DFT results

Calculations on an atomically thin sheet of monoclinic platinum niobium selenide (PtNb2Se6) in C2/m, monoclinic (1L nanosheet) with r2SCAN+D3(BJ) yield a formation energy from the elements of -0.71 eV/atom. With HSE, we obtain for orthorhombic B2PN in Amm2, orthorhombic (remark: doubtful: it includes the strain energy of another functional's geometry) a mixing energy relative to BN and BP in the Fmm2 structure of 428.9 meV per atom.